1. MoO2F2(ads) on H-precovered Mo(110) with an H areal density of 10.7 × 10^14 cm⁻², A = 1.12 nm²: rev-vdW-DF2 net charge of the adsorbed species by Bader analysis -1.82 e, work function shift upon adsorption 0.68 eV, highest harmonic vibrational frequency of the adsorbate 623 cm^-1
2. atomic Cl adsorbed on Rh(211) precovered with 5.6 CO per nm², 1.07 nm² cell: rev-vdW-DF2 net charge of the adsorbed species by Bader analysis -0.32 e, work function shift upon adsorption -0.14 eV, highest harmonic vibrational frequency of the adsorbate 236 cm^-1
3. SiClCH3 adspecies on the Si-terminated (011) surface of IrSi (cell axes b < a < c): rev-vdW-DF2 (remark: some starts fell apart, so it may be short-lived) net charge of the adsorbed species by Bader analysis 0.62 e, ΔΦ (after minus before adsorption) at one adsorbate per 1.57 nm² -0.29 eV, highest harmonic vibrational frequency of the adsorbate 3025 cm^-1
4. SiH2(NEt2)2 adsorbed on bare MgO(100), associative (non-dissociative) adsorption at 0.57 nm⁻²: r2SCAN+rVV10 net charge of the adsorbed species by Bader partitioning -0.11 e, vacuum level shift upon adsorption -0.02 eV
5. trifluoroacetylacetone (enol) adsorbed on bare Ir(111), associative (non-dissociative) adsorption at 0.98 nm⁻²: r2SCAN+rVV10 net charge of the adsorbed species by Bader partitioning -0.42 e, Δφ upon adsorption -0.31 eV
6. CoCp2 adsorbed on hydroxylated anatase TiO2(001), with 4.7 terminal OH per nm², associative (non-dissociative) adsorption at 0.78 nm⁻²: r2SCAN+rVV10 (remark: the gap nearly closes, so it's sensitive to the cell and method; the real surface's reconstruction is left out) net charge of the adsorbed species by Bader partitioning 0.74 e, vacuum level shift upon adsorption -2.27 eV, absolute value of the Hirshfeld magnetic moment on the adsorbate 0.22 Bohr magnetons
7. tBuCOOH adsorbed on amorphous HfO2 with 6.7 OH per nm², associative (non-dissociative) adsorption at 0.84 nm⁻²: r2SCAN+rVV10 (remark: one small patch, and a learned potential made the glass; at best metastable, as a reacted form is lower in r2SCAN+rVV10) net charge of the adsorbed species by Bader partitioning -0.03 e, vacuum level shift upon adsorption -0.27 eV
8. cyclo[C(C)CCHC(CC)CHCH] adsorbed on Ru(0001) precovered with 9.8 O per nm², A = 1.02 nm²: rev-vdW-DF2 (remark: the layer rearranges into a higher form than its reference, and a lower one may exist) net charge of the adsorbed species by Bader analysis -0.97 e, work function shift upon adsorption -1.14 eV, highest harmonic vibrational frequency of the adsorbate 3106 cm^-1
9. PH3/Ge(100)-(2×1)-H (one H bonded to each dimer atom), associative (non-dissociative) adsorption at 0.78 nm⁻²: r2SCAN+rVV10 net charge of the adsorbed species by Bader partitioning 0.00 e, vacuum level shift upon adsorption -0.12 eV
10. TaHI4 adsorbate on Al3Ta(110), Al-terminated: rev-vdW-DF2 net charge of the adsorbed species by Bader analysis -2.78 e, ΔΦ (after minus before adsorption) at one adsorbate per 1.4 nm² 0.65 eV, highest harmonic vibrational frequency of the adsorbate 1518 cm^-1
11. SiH2SiH2 adsorbed on Si-terminated C54-TiSi2(111): rev-vdW-DF2 net charge of the adsorbed species by Bader analysis -0.17 e, ΔΦ (after minus before adsorption) at one adsorbate per 1.36 nm² 0.01 eV, highest harmonic vibrational frequency of the adsorbate 2111 cm^-1
12. SiCl(CH3)2 adsorbed on the W(110) surface: rev-vdW-DF2 (remark: some starts fell apart, so it may be short-lived) net charge of the adsorbed species by Bader analysis -0.38 e, ΔΦ (after minus before adsorption) at one adsorbate per 1.14 nm² -0.59 eV, highest harmonic vibrational frequency of the adsorbate 3036 cm^-1
13. CH3C(O)CHC(O)O adsorbed on the Cu(111) surface: rev-vdW-DF2 net charge of the adsorbed species by Bader analysis -1.15 e, ΔΦ (after minus before adsorption) at one adsorbate per 0.9 nm² -0.20 eV, highest harmonic vibrational frequency of the adsorbate 3069 cm^-1
14. HfBr4 adsorbed on dehydrated a-SiO2 with strained, exposed Si sites and a free OH density of 1.4 nm⁻², associative (non-dissociative) adsorption at 0.69 nm⁻²: r2SCAN+rVV10 (remark: one small patch, and a learned potential made the glass; the surface is metastable, as it has a lower form; at best metastable, as a reacted form is lower in r2SCAN+rVV10) net charge of the adsorbed species by Bader partitioning 0.02 e, vacuum level shift upon adsorption 0.23 eV
15. SiI3 on Co/Si-terminated CoSi(100): rev-vdW-DF2 (remark: some starts fell apart, so it may be short-lived) net charge of the adsorbed species by Bader analysis -0.13 e, ΔΦ (after minus before adsorption) at one adsorbate per 1.17 nm² 0.20 eV, highest harmonic vibrational frequency of the adsorbate 383 cm^-1
16. SiCl4 adsorbed on fluorinated bixbyite In2O3(111), with 10.1 F per nm², coverage 0.56 per nm², intact: r2SCAN+rVV10 (remark: one of several forms of this termination; at best metastable, as a reacted form is lower in r2SCAN+rVV10; a bond of the surface opens) net charge of the adsorbed species by Bader partitioning 0.20 e, vacuum level shift upon adsorption -0.03 eV
17. SiCl4 on Co(0001)-(1×1)-H with H in fcc hollow sites, associative (non-dissociative) adsorption at 1.19 nm⁻²: r2SCAN+rVV10 net charge of the adsorbed species by Bader partitioning -0.01 e, Δφ upon adsorption -0.08 eV, absolute value of the Hirshfeld magnetic moment on the adsorbate 0.00 Bohr magnetons
18. SiFI2 on Ni/Si-terminated NiSi(111): rev-vdW-DF2 net charge of the adsorbed species by Bader analysis -0.11 e, ΔΦ (after minus before adsorption) at one adsorbate per 1.16 nm² 0.03 eV, highest harmonic vibrational frequency of the adsorbate 825 cm^-1
19. SiN(C(CH3)(NCH3))(CH3) adsorbed on Si-terminated MnP-type RhSi(011) (axes b < a < c): rev-vdW-DF2 net charge of the adsorbed species by Bader analysis 0.15 e, ΔΦ (after minus before adsorption) at one adsorbate per 1.58 nm² -1.36 eV, highest harmonic vibrational frequency of the adsorbate 3077 cm^-1
20. CH3C(CH2)2NH2 bound to the (001) face of β-Mo2N terminated by both molybdenum and nitrogen: rev-vdW-DF2 net charge of the adsorbed species by Bader analysis -0.75 e, ΔΦ (after minus before adsorption) at one adsorbate per 1.08 nm² -0.56 eV, highest harmonic vibrational frequency of the adsorbate 3381 cm^-1
21. NH adsorbed on Si-terminated NbSi2(10-12): rev-vdW-DF2 (remark: the surface itself rearranges) net charge of the adsorbed species by Bader analysis -1.26 e, ΔΦ (after minus before adsorption) at one adsorbate per 1.53 nm² -0.17 eV, highest harmonic vibrational frequency of the adsorbate 3392 cm^-1
22. atomic O adsorbed on bare TiN(111), ending in Ti, coverage 1.08 per nm²: r2SCAN+rVV10 (remark: the slab's magnetism is unchecked; the slab's magnetism is probably much exaggerated) net charge of the adsorbed species by Bader partitioning -1.28 e, Δφ upon adsorption -0.04 eV, absolute value of the Hirshfeld magnetic moment on the adsorbate 0.04 Bohr magnetons
23. ZnMe2 adsorbed on Si(100)-(2×1), with one H on each dimer atom, associative (non-dissociative) adsorption at 0.85 nm⁻²: r2SCAN+rVV10 (remark: at best metastable, as a reacted form is lower in r2SCAN+rVV10) net charge of the adsorbed species by Bader partitioning -0.02 e, vacuum level shift upon adsorption 0.03 eV
24. SiO adsorbed on Si-terminated tetragonal MoSi2(112) precovered with 14.5 O per nm², 1.24 nm² cell: rev-vdW-DF2 (remark: the surface itself rearranges; the layer rearranges into a higher form than its reference, and a lower one may exist; the layer has a lower arrangement that the search missed; may include a further rebuilding of the surface) net charge of the adsorbed species by Bader analysis -0.89 e, work function shift upon adsorption -0.03 eV, highest harmonic vibrational frequency of the adsorbate 765 cm^-1